First-principles data

Crystal, Symmetry, Method, Ca-site bond length averaged over the 7 nearest neighbours [angstrom]
CaAg₂SiSTe₃, Cm, HSE06, 3.434